We ran DFT-PBE on ZnCd₂S₂Se (space group Imm2, no. 44) ((010) biaxial strain, ε = -0.8%) (remark: without LO-TO splitting) and found that its highest optical phonon frequency at Γ is 284 cm-1. When Ga₄Li₄S₃Se₅ (space group P3m1, no. 156) (constrained to the In₄Ga₄S₃Se₅ lattice) is calculated with PBE+D3(BJ), the average nearest-neighbour interatomic distance is 2.443 Å and the average distance from the Li site to its 4 nearest neighbors is 2.454 Å. When CuPtAsS₂ (space group Cmc2₁, no. 36) (uniaxial [010] strain of +2.4%, laterally clamped) is calculated with DFT-PBEsol, the strain-induced change in total energy is 5.570 meV/atom and the uniaxial tensile stress (negative in compression) is 4.208 GPa. We ran DFT-PBE on SnSi₃ (space group P3m1, no. 156) (remark: without LO-TO splitting) and found that its highest optical phonon frequency at Γ is 454 cm-1. When InTi₂N MAX phase (under 9 GPa pressure) is calculated with DFT-PBEsol, the atomic volume is 13 Å³/atom. When RuTiSr₂O₆ (space group P4/mmm, no. 123) (under 1.5 GPa pressure) is calculated with DFT-r2SCAN, the net magnetic moment μ is 0.2 μ_B/atom. We ran PBEsol+D3(BJ) on Al4N3P (space group P-6m2) (remark: doubtful: it relaxed to a cell whose proportions differ from the given one's by over 8%) and found that its calculated VBM–CBM gap is 0.9 eV. We ran DFT-PBEsol on ScGaO₃ (space group R3̄c, no. 167) and found that its calculated VBM–CBM gap is 3.1 eV. We ran SevenNet-0 (machine-learned potential) on NbSrAsS₆ (space group P312, no. 149) and found that its formation enthalpy is -0.8 eV per atom. When CrZr4NbN6 (space group P-3m1) is calculated with PET-OMat-S (machine-learned potential), the GH is 127.6 GPa, the Young's modulus (Voigt–Reuss–Hill average) is 325.5 GPa, the C11 is 415.1 GPa, the C12 is 149.9 GPa, the C13 is 177.3 GPa and the C33 is 340.3 GPa. When GeSb₂SeTe₃ (space group R3m, no. 160) ((0001) biaxial strain, ε = -1.6%) is calculated with rev-vdW-DF2, the strain-induced change in total energy is 3.448 meV/atom and the ⟨σ∥⟩ (tension positive) is -1.187 GPa. We ran PET-OMat-S (machine-learned potential) on In2GaAlN4 (space group Cm) and found that its atomic volume is 13 Å³/atom. We ran PET-OMat-S (machine-learned potential) on WZrTe₈ (space group P422, no. 89) ([110] axis strained uniaxially by +1.6%) and found that its strain-induced change in total energy is 1.101 meV/atom and its uniaxial tensile stress (negative in compression) is 0.703 GPa. We ran DFT (LDA) on Li8TiGeO8 (space group Amm2) (remark: doubtful) and found that its hole effective mass (harmonic mean over directions) is 2.315 m_e. We ran RPBE on sphalerite-type cadmium(II) telluride and found that its GH is 10.93 GPa, its Young's modulus (Voigt–Reuss–Hill average) is 29.06 GPa, its C44 is 15.41 GPa, its S-wave velocity of the polycrystalline material is 1.454 km s⁻¹ and its Debye temperature ΘD from the average sound velocity is 143.7 K. In the lab, CdTe (F-43m) shows a shear modulus of 13.9 GPa (polycrystal), a Young's modulus of 37.3 GPa, a C44 of 20.44 GPa (single crystal, 293 K, ultrasonic), a transverse speed of sound of 1.7 km/s (zincblende, 300 K) and a Debye temperature of 160 K (cubic). We ran DFT-PBE on Mo₂Ta (space group Fmmm, no. 69) and found that its electronic DOS in a window of about ±0.2 eV centered on the Fermi energy is 0.524 states/eV per atom and its ⟨vF⟩ is 7.441 10⁵ m/s.